Simulation summary

## O<sub>6</sub>PbTaTlZr (Aem2, #39), element: Zr
harmonic phonons in HSE06 (as a correction to r2SCAN's) results
lowest optical phonon at Γ (negative if imaginary) by HSE06: 19 cm⁻¹
highest phonon at Γ without the LO shift by HSE06: 857 cm⁻¹
lowest phonon among the waves that double the cell (negative if imaginary) by HSE06: 20 cm⁻¹
most imaginary phonon (negative, or 0 if there is none) by HSE06: 0 cm⁻¹
top of the phonon spectrum by HSE06: 857 cm⁻¹
mean phonon frequency by HSE06: 280 cm⁻¹

## CeCmO4 (P21/m)
r2SCAN results
bulk modulus: 134 GPa

## Ge<sub>2</sub>Ir<sub>2</sub>LiSn (P6<sub>3</sub>/mmc, #194)
PBEsol results
calculated band gap: 0.0 eV

## Hf3Nb7Cu4 (P4/mmm)
r2SCAN results
magnetic moment: 0.0 μB per atom

## Ra4SnBi (I4mm)
r2SCAN results
calculated band gap: 0.0 eV

## BaGeO<sub>3</sub> (P6<sub>3</sub>cm, #185)
HSE06 results
formation energy: -2.2 eV per atom

## Cs<sub>3</sub>Hf<sub>2</sub>KO<sub>6</sub> (P6<sub>3</sub>/mcm, #193)
HSE06 results
lattice thermal conductivity along a at 300 K by the Boltzmann equation in HSE06: 3.29 W/(m K)
lattice thermal conductivity along b at 300 K by the Boltzmann equation in HSE06: 3.29 W/(m K)
lattice thermal conductivity along c at 300 K by the Boltzmann equation in HSE06: 1.61 W/(m K)
free path beyond which half of the heat is carried at 300 K by the Boltzmann equation in HSE06: 12.9 nm
mean lattice thermal conductivity with one isotope of each element at 300 K by the Boltzmann equation in HSE06: 2.73 W/(m K)
share of the heat-carrying phonons' scattering that is by four-phonon collisions at 300 K by the Boltzmann equation in HSE06: 10.0 %

## Cs4FeRuO6 (C2)
r2SCAN+U results
formation energy: -1.6 eV per atom

## CdRh<sub>2</sub>Se<sub>4</sub> (Fd-3m, #227)
r2SCAN results
density: 6.88 g/cm³
energy above competing phases: -1 meV/atom
cohesive energy: 3.74 eV/atom

## B<sub>2</sub>O<sub>4</sub>Zn (I-4, #82), temperature: 300
r2SCAN results
lattice thermal conductivity in its best direction at 300 K by the Boltzmann equation in r2SCAN: 28.87 W/(m K)
mean lattice thermal conductivity with one isotope of each element at 300 K by the Boltzmann equation in r2SCAN: 29.77 W/(m K)
share of the heat-carrying phonons' scattering that is by four-phonon collisions at 300 K by the Boltzmann equation in r2SCAN: 3.9 %
free path beyond which half of the heat is carried at 300 K by the Boltzmann equation in r2SCAN: 218.9 nm
lattice thermal conductivity along a at 300 K by the Boltzmann equation in r2SCAN: 28.28 W/(m K)
lattice thermal conductivity along b at 300 K by the Boltzmann equation in r2SCAN: 28.28 W/(m K)

## C<sub>3</sub>Nb<sub>2</sub>Ti (P-3m1, #164)
linear response in r2SCAN results
electron-phonon coupling λ: 0.72

## MnO<sub>6</sub>Pb<sub>2</sub>Ti (I4mm, #107)
r2SCAN+U results
shear modulus: 52 GPa
Young's modulus: 133 GPa

## Hg<sub>2</sub>O<sub>4</sub>S (P2/c, #13)
r2SCAN+rVV10 results
highest vibration at Γ, without the longitudinal shift: 1184 cm⁻¹
scattering efficiency of the strongest Raman line between 120 and 400 cm⁻¹: 323.6 10⁻⁹ per cm and steradian
share of the strongest Raman line between 120 and 400 cm⁻¹ in the spectrum's area: 27 %
scattering efficiency of all the Raman lines between 120 and 400 cm⁻¹, longitudinal ones aside: 693.2 10⁻⁹ per cm and steradian

## YPtCu (Pnma)
MS2 results
magnetic moment: 0.0 μB per atom

## wurtzite ClLi
r2SCAN results
shear modulus: 9 GPa
Young's modulus: 25 GPa
experiment: ClLi (Fm-3m): shear modulus 19.3 GPa; ClLi (NaCl structure, Fm-3m): Young's modulus 47.97 GPa (polycrystal, 298 K, Voigt-Reuss-Hill average of single-crystal constants, from single-crystal elastic constants)

## Bi<sub>6</sub>O<sub>12</sub>Te (R-3, #148)
r2SCAN results
calculated band gap: 2.9 eV

## SbNOF6 (P-1)
r2SCAN+rVV10 results
formation energy: -1.9 eV per atom

## SbOF (P21/c), (210) surface
r2SCAN+rVV10 results
surface energy: 0.3 J/m²

## K<sub>2</sub>ORb<sub>4</sub> (I4/mmm, #139)
r2SCAN results
width of the clear window above the lowest plasmon: 13.93 eV
width of the hyperbolic range of photon energy: 0.00 eV
chroma C*: 31
lightness L*: 82
redness a*: -3
yellowness b*: 31

## S<sub>3</sub>SbSc (Pna2<sub>1</sub>, #33)
r2SCANh results
calculated least direct gap: 2.41 eV
calculated band gap with spin-orbit coupling: 2.17 eV
density: 3.84 g/cm³
energy above competing phases: 46 meV/atom

## IrRuSc<sub>2</sub> (Fm-3m, #225)
Meep, on r2SCAN results
wire-grid extinction ratio at 365 nm: 32.9 dB
wire-grid transmittance at 365 nm: 64 %

## C<sub>3</sub>Hf<sub>2</sub>N<sub>11</sub>Si<sub>8</sub>YYb (P1, #1), temperature: 300
r2SCAN results
lattice thermal conductivity in its best direction at 300 K by the Boltzmann equation in r2SCAN: 2.60 W/(m K)
mean lattice thermal conductivity with one isotope of each element at 300 K by the Boltzmann equation in r2SCAN: 2.42 W/(m K)
share of the heat-carrying phonons' scattering that is by four-phonon collisions at 300 K by the Boltzmann equation in r2SCAN: 7.3 %
free path beyond which half of the heat is carried at 300 K by the Boltzmann equation in r2SCAN: 3.3 nm
lattice thermal conductivity along a at 300 K by the Boltzmann equation in r2SCAN: 2.58 W/(m K)
lattice thermal conductivity along b at 300 K by the Boltzmann equation in r2SCAN: 2.55 W/(m K)

## CaNb2O6 (Pnma)
r2SCAN results
magnetic moment: 0.0 μB per atom

## ZnGeAsP (Cc)
r2SCAN results
formation energy: -0.3 eV per atom